langbeinite-type Cs2Ni2Mo3O12, temperature: 300, mass of: Cs, mass: 23.0
functional: Boltzmann equation in r2SCAN+U, with Cs's mass set to 23
remark: without scattering by spins
mean lattice thermal conductivity at 300 K by the Boltzmann equation in r2SCAN+U, with one element's mass changed: 1.03 W/(m K)
lattice thermal conductivity in its best direction at 300 K by the Boltzmann equation in r2SCAN+U, with one element's mass changed: 1.03 W/(m K)
lattice thermal conductivity in its worst direction at 300 K by the Boltzmann equation in r2SCAN+U, with one element's mass changed: 1.03 W/(m K)
ratio of the best direction's lattice thermal conductivity to the worst's at 300 K by the Boltzmann equation in r2SCAN+U, with one element's mass changed: 1.00
mean lattice thermal conductivity with one isotope of each element at 300 K by the Boltzmann equation in r2SCAN+U, with one element's mass changed: 1.03 W/(m K)
lattice thermal conductivity along a at 300 K by the Boltzmann equation in r2SCAN+U, with one element's mass changed: 1.03 W/(m K)

MgNiO2 (R-3m), temperature: 300, mass of: Mg, mass: 58.7
functional: Boltzmann equation in r2SCAN+U+rVV10, with Mg's mass set to 58.7
remark: without scattering by spins
mean lattice thermal conductivity at 300 K by the Boltzmann equation in r2SCAN+U, with one element's mass changed: 26.78 W/(m K)
lattice thermal conductivity in its best direction at 300 K by the Boltzmann equation in r2SCAN+U, with one element's mass changed: 28.73 W/(m K)
lattice thermal conductivity in its worst direction at 300 K by the Boltzmann equation in r2SCAN+U, with one element's mass changed: 25.80 W/(m K)
ratio of the best direction's lattice thermal conductivity to the worst's at 300 K by the Boltzmann equation in r2SCAN+U, with one element's mass changed: 1.11
mean lattice thermal conductivity with one isotope of each element at 300 K by the Boltzmann equation in r2SCAN+U, with one element's mass changed: 28.03 W/(m K)
lattice thermal conductivity along a at 300 K by the Boltzmann equation in r2SCAN+U, with one element's mass changed: 25.80 W/(m K)

AlMo(BO3)2 (R-3), temperature: 300, mass of: Al, mass: 96.0
functional: Boltzmann equation in r2SCAN+U, with Al's mass set to 96
remark: without scattering by spins
mean lattice thermal conductivity at 300 K by the Boltzmann equation in r2SCAN+U, with one element's mass changed: 27.59 W/(m K)
lattice thermal conductivity in its best direction at 300 K by the Boltzmann equation in r2SCAN+U, with one element's mass changed: 29.53 W/(m K)
lattice thermal conductivity in its worst direction at 300 K by the Boltzmann equation in r2SCAN+U, with one element's mass changed: 23.70 W/(m K)
ratio of the best direction's lattice thermal conductivity to the worst's at 300 K by the Boltzmann equation in r2SCAN+U, with one element's mass changed: 1.25
mean lattice thermal conductivity with one isotope of each element at 300 K by the Boltzmann equation in r2SCAN+U, with one element's mass changed: 28.40 W/(m K)
lattice thermal conductivity along a at 300 K by the Boltzmann equation in r2SCAN+U, with one element's mass changed: 29.53 W/(m K)

FeAl(BO3)2 (R-3), temperature: 300, grain: 20, mass of: Al, mass: 55.9
functional: Boltzmann equation in r2SCAN+U, with Al's mass set to 55.9
remark: without scattering by spins
mean lattice thermal conductivity at 300 K by the Boltzmann equation in r2SCAN+U, with one element's mass changed: 19.52 W/(m K)
lattice thermal conductivity in its best direction at 300 K by the Boltzmann equation in r2SCAN+U, with one element's mass changed: 20.50 W/(m K)
lattice thermal conductivity in its worst direction at 300 K by the Boltzmann equation in r2SCAN+U, with one element's mass changed: 17.56 W/(m K)
ratio of the best direction's lattice thermal conductivity to the worst's at 300 K by the Boltzmann equation in r2SCAN+U, with one element's mass changed: 1.17
mean lattice thermal conductivity with one isotope of each element at 300 K by the Boltzmann equation in r2SCAN+U, with one element's mass changed: 19.74 W/(m K)
lattice thermal conductivity along a at 300 K by the Boltzmann equation in r2SCAN+U, with one element's mass changed: 20.50 W/(m K)

rock salt nickel(II) oxide, temperature: 300, mass of: O, mass: 4.0
functional: Boltzmann equation in r2SCAN+U, with O's mass set to 4
remark: without scattering by spins
mean lattice thermal conductivity at 300 K by the Boltzmann equation in r2SCAN+U, with one element's mass changed: 88.53 W/(m K)
lattice thermal conductivity in its best direction at 300 K by the Boltzmann equation in r2SCAN+U, with one element's mass changed: 88.53 W/(m K)
lattice thermal conductivity in its worst direction at 300 K by the Boltzmann equation in r2SCAN+U, with one element's mass changed: 88.53 W/(m K)
ratio of the best direction's lattice thermal conductivity to the worst's at 300 K by the Boltzmann equation in r2SCAN+U, with one element's mass changed: 1.00
mean lattice thermal conductivity with one isotope of each element at 300 K by the Boltzmann equation in r2SCAN+U, with one element's mass changed: 120.95 W/(m K)
lattice thermal conductivity along a at 300 K by the Boltzmann equation in r2SCAN+U, with one element's mass changed: 88.53 W/(m K)

MgV2O3 (P-3m1), temperature: 300, mass of: Mg, mass: 50.9
functional: Boltzmann equation in r2SCAN+U, with Mg's mass set to 50.9
remark: without scattering by spins
mean lattice thermal conductivity at 300 K by the Boltzmann equation in r2SCAN+U, with one element's mass changed: 26.89 W/(m K)
lattice thermal conductivity in its best direction at 300 K by the Boltzmann equation in r2SCAN+U, with one element's mass changed: 28.28 W/(m K)
lattice thermal conductivity in its worst direction at 300 K by the Boltzmann equation in r2SCAN+U, with one element's mass changed: 24.12 W/(m K)
ratio of the best direction's lattice thermal conductivity to the worst's at 300 K by the Boltzmann equation in r2SCAN+U, with one element's mass changed: 1.17
mean lattice thermal conductivity with one isotope of each element at 300 K by the Boltzmann equation in r2SCAN+U, with one element's mass changed: 27.79 W/(m K)
lattice thermal conductivity along a at 300 K by the Boltzmann equation in r2SCAN+U, with one element's mass changed: 28.28 W/(m K)

PtTiO4 (Cmmm), temperature: 300, mass of: Pt, mass: 47.9
functional: Boltzmann equation in r2SCAN+U, with Pt's mass set to 47.9
mean lattice thermal conductivity at 300 K by the Boltzmann equation in r2SCAN+U, with one element's mass changed: 27.18 W/(m K)
lattice thermal conductivity in its best direction at 300 K by the Boltzmann equation in r2SCAN+U, with one element's mass changed: 43.50 W/(m K)
lattice thermal conductivity in its worst direction at 300 K by the Boltzmann equation in r2SCAN+U, with one element's mass changed: 18.41 W/(m K)
ratio of the best direction's lattice thermal conductivity to the worst's at 300 K by the Boltzmann equation in r2SCAN+U, with one element's mass changed: 2.36
mean lattice thermal conductivity with one isotope of each element at 300 K by the Boltzmann equation in r2SCAN+U, with one element's mass changed: 27.48 W/(m K)
mean width of the phonons, as a share of their frequency, at 300 K by the Boltzmann equation in r2SCAN+U, with one element's mass changed: 1.61 %

CuPdO2 (Pmna), temperature: 300, mass of: O, mass: 40.0
functional: Boltzmann equation in r2SCAN+U, with O's mass set to 40
remark: without scattering by spins
mean lattice thermal conductivity at 300 K by the Boltzmann equation in r2SCAN+U, with one element's mass changed: 40.01 W/(m K)
lattice thermal conductivity in its best direction at 300 K by the Boltzmann equation in r2SCAN+U, with one element's mass changed: 43.31 W/(m K)
lattice thermal conductivity in its worst direction at 300 K by the Boltzmann equation in r2SCAN+U, with one element's mass changed: 36.22 W/(m K)
ratio of the best direction's lattice thermal conductivity to the worst's at 300 K by the Boltzmann equation in r2SCAN+U, with one element's mass changed: 1.20
mean lattice thermal conductivity with one isotope of each element at 300 K by the Boltzmann equation in r2SCAN+U, with one element's mass changed: 41.20 W/(m K)
lattice thermal conductivity along a at 300 K by the Boltzmann equation in r2SCAN+U, with one element's mass changed: 36.22 W/(m K)

K3MoO4 (P21/c), temperature: 300, mass of: K, mass: 85.5
functional: Boltzmann equation in r2SCAN+U, with K's mass set to 85.5
remark: without scattering by spins
mean lattice thermal conductivity at 300 K by the Boltzmann equation in r2SCAN+U, with one element's mass changed: 0.67 W/(m K)
lattice thermal conductivity in its best direction at 300 K by the Boltzmann equation in r2SCAN+U, with one element's mass changed: 0.77 W/(m K)
lattice thermal conductivity in its worst direction at 300 K by the Boltzmann equation in r2SCAN+U, with one element's mass changed: 0.53 W/(m K)
ratio of the best direction's lattice thermal conductivity to the worst's at 300 K by the Boltzmann equation in r2SCAN+U, with one element's mass changed: 1.47
mean lattice thermal conductivity with one isotope of each element at 300 K by the Boltzmann equation in r2SCAN+U, with one element's mass changed: 0.68 W/(m K)
lattice thermal conductivity along a at 300 K by the Boltzmann equation in r2SCAN+U, with one element's mass changed: 0.76 W/(m K)

sodium cuprate(III) (C2/m), temperature: 300, mass of: Na, mass: 39.1
functional: Boltzmann equation in r2SCAN+U, with Na's mass set to 39.1
mean lattice thermal conductivity at 300 K by the Boltzmann equation in r2SCAN+U, with one element's mass changed: 15.09 W/(m K)
lattice thermal conductivity in its best direction at 300 K by the Boltzmann equation in r2SCAN+U, with one element's mass changed: 31.51 W/(m K)
lattice thermal conductivity in its worst direction at 300 K by the Boltzmann equation in r2SCAN+U, with one element's mass changed: 4.97 W/(m K)
ratio of the best direction's lattice thermal conductivity to the worst's at 300 K by the Boltzmann equation in r2SCAN+U, with one element's mass changed: 6.34
mean lattice thermal conductivity with one isotope of each element at 300 K by the Boltzmann equation in r2SCAN+U, with one element's mass changed: 15.21 W/(m K)
mean width of the phonons, as a share of their frequency, at 300 K by the Boltzmann equation in r2SCAN+U, with one element's mass changed: 1.92 %

potassium cuprate(III) (Cmcm), temperature: 300, mass of: K, mass: 14.5
functional: Boltzmann equation in r2SCAN+U, with K's mass set to 14.5
mean lattice thermal conductivity at 300 K by the Boltzmann equation in r2SCAN+U, with one element's mass changed: 7.49 W/(m K)
lattice thermal conductivity in its best direction at 300 K by the Boltzmann equation in r2SCAN+U, with one element's mass changed: 16.20 W/(m K)
lattice thermal conductivity in its worst direction at 300 K by the Boltzmann equation in r2SCAN+U, with one element's mass changed: 2.47 W/(m K)
ratio of the best direction's lattice thermal conductivity to the worst's at 300 K by the Boltzmann equation in r2SCAN+U, with one element's mass changed: 6.57
mean lattice thermal conductivity with one isotope of each element at 300 K by the Boltzmann equation in r2SCAN+U, with one element's mass changed: 7.55 W/(m K)
mean width of the phonons, as a share of their frequency, at 300 K by the Boltzmann equation in r2SCAN+U, with one element's mass changed: 2.59 %

Mg2MnF6 (P-31m), temperature: 300, mass of: Mn, mass: 24.3
functional: Boltzmann equation in r2SCAN+U, with Mn's mass set to 24.3
remark: without scattering by spins
mean lattice thermal conductivity at 300 K by the Boltzmann equation in r2SCAN+U, with one element's mass changed: 9.73 W/(m K)
lattice thermal conductivity in its best direction at 300 K by the Boltzmann equation in r2SCAN+U, with one element's mass changed: 11.06 W/(m K)
lattice thermal conductivity in its worst direction at 300 K by the Boltzmann equation in r2SCAN+U, with one element's mass changed: 7.07 W/(m K)
ratio of the best direction's lattice thermal conductivity to the worst's at 300 K by the Boltzmann equation in r2SCAN+U, with one element's mass changed: 1.56
mean lattice thermal conductivity with one isotope of each element at 300 K by the Boltzmann equation in r2SCAN+U, with one element's mass changed: 9.78 W/(m K)
lattice thermal conductivity along a at 300 K by the Boltzmann equation in r2SCAN+U, with one element's mass changed: 11.06 W/(m K)

BeCoCr4O8 (F-43m), temperature: 300, mass of: Be, mass: 24.3
functional: Boltzmann equation in r2SCAN+U, with Be's mass set to 24.3
remark: without scattering by spins
mean lattice thermal conductivity at 300 K by the Boltzmann equation in r2SCAN+U, with one element's mass changed: 15.62 W/(m K)
lattice thermal conductivity in its best direction at 300 K by the Boltzmann equation in r2SCAN+U, with one element's mass changed: 15.62 W/(m K)
lattice thermal conductivity in its worst direction at 300 K by the Boltzmann equation in r2SCAN+U, with one element's mass changed: 15.62 W/(m K)
ratio of the best direction's lattice thermal conductivity to the worst's at 300 K by the Boltzmann equation in r2SCAN+U, with one element's mass changed: 1.00
mean lattice thermal conductivity with one isotope of each element at 300 K by the Boltzmann equation in r2SCAN+U, with one element's mass changed: 15.73 W/(m K)
lattice thermal conductivity along a at 300 K by the Boltzmann equation in r2SCAN+U, with one element's mass changed: 15.62 W/(m K)

HfW3O8 (P3m1), temperature: 300, grain: 50, mass of: Hf, mass: 47.9
functional: Boltzmann equation in r2SCAN+U, with Hf's mass set to 47.9
mean lattice thermal conductivity at 300 K by the Boltzmann equation in r2SCAN+U, with one element's mass changed: 18.38 W/(m K)
lattice thermal conductivity in its best direction at 300 K by the Boltzmann equation in r2SCAN+U, with one element's mass changed: 20.72 W/(m K)
lattice thermal conductivity in its worst direction at 300 K by the Boltzmann equation in r2SCAN+U, with one element's mass changed: 13.71 W/(m K)
ratio of the best direction's lattice thermal conductivity to the worst's at 300 K by the Boltzmann equation in r2SCAN+U, with one element's mass changed: 1.51
mean lattice thermal conductivity with one isotope of each element at 300 K by the Boltzmann equation in r2SCAN+U, with one element's mass changed: 18.52 W/(m K)
mean width of the phonons, as a share of their frequency, at 300 K by the Boltzmann equation in r2SCAN+U, with one element's mass changed: 0.87 %

mullite-type BiMn2O5, temperature: 300, mass of: Bi, mass: 137.3
functional: Boltzmann equation in r2SCAN+U, with Bi's mass set to 137.3
remark: without scattering by spins
mean lattice thermal conductivity at 300 K by the Boltzmann equation in r2SCAN+U, with one element's mass changed: 5.80 W/(m K)
lattice thermal conductivity in its best direction at 300 K by the Boltzmann equation in r2SCAN+U, with one element's mass changed: 6.83 W/(m K)
lattice thermal conductivity in its worst direction at 300 K by the Boltzmann equation in r2SCAN+U, with one element's mass changed: 4.88 W/(m K)
ratio of the best direction's lattice thermal conductivity to the worst's at 300 K by the Boltzmann equation in r2SCAN+U, with one element's mass changed: 1.40
mean lattice thermal conductivity with one isotope of each element at 300 K by the Boltzmann equation in r2SCAN+U, with one element's mass changed: 5.83 W/(m K)
lattice thermal conductivity along a at 300 K by the Boltzmann equation in r2SCAN+U, with one element's mass changed: 4.88 W/(m K)

Al2WO6 (P42/mnm), temperature: 300, mass of: Al, mass: 96.0
functional: Boltzmann equation in r2SCAN+U, with Al's mass set to 96
mean lattice thermal conductivity at 300 K by the Boltzmann equation in r2SCAN+U, with one element's mass changed: 14.83 W/(m K)
lattice thermal conductivity in its best direction at 300 K by the Boltzmann equation in r2SCAN+U, with one element's mass changed: 14.98 W/(m K)
lattice thermal conductivity in its worst direction at 300 K by the Boltzmann equation in r2SCAN+U, with one element's mass changed: 14.75 W/(m K)
ratio of the best direction's lattice thermal conductivity to the worst's at 300 K by the Boltzmann equation in r2SCAN+U, with one element's mass changed: 1.02
mean lattice thermal conductivity with one isotope of each element at 300 K by the Boltzmann equation in r2SCAN+U, with one element's mass changed: 14.94 W/(m K)
mean width of the phonons, as a share of their frequency, at 300 K by the Boltzmann equation in r2SCAN+U, with one element's mass changed: 1.70 %